DFT results

We ran r2SCAN+rVV10 on the band of the twist of SiH2 bonded to C and Si (mixed with the rock of CH3 bonded to Si; bend of SiH bonded to three Si; one mode per cell) at the reacting site after the step SiH3CH3(g) → SiH2CH3* + H* (at two bonded surface atoms (bare Si and bare Si)) on otherwise H-terminated Si(110) (cell area 1.3 nm²) (remark: not checked against measurements; this method's intensities are noisy on Si and Ge, and weak ones by twofold or more; the product may have lower forms) and found that its IIR per cell (E ⊥ surface) is 0.7 km/mol.